Calculated properties

SrAlInSnO₆ [R3] | r2SCAN | calculated min. direct gap 2.881 eV
molybdenum mononitride [P6₃/mmc], under biaxial strain of +2.4% in the (101̄0) plane | rev-vdW-DF2 | DOS near EF (about ±0.2 eV) 0.415 states/eV per atom
TiRuRhMg [F-43m] | revTPSS | heat of formation -0.5 eV atom⁻¹
K2RhO2F [P-3m1] | SevenNet-0 (machine-learned potential) | compression modulus 72 GPa
YbMn2Sb2 [P-3m1] | LDA (VWN) (remark: not the ground state) | net magnetization 1.7 μB per atom
Rh₂Ge [P6̄2m], at the lattice parameters of Pd₂Ge | HSE06 | calculated band-gap energy 0.0 eV
Cu₂SiS₂Te [Imm2] | GW (G0W0 from r2SCAN) | calculated band-gap energy 1.2 eV
W2TiMoTe8 [Pmm2] | r2SCAN+rVV10 (remark: without LO-TO splitting) | maximum zone-center phonon frequency (no LO-TO splitting) 278 1/cm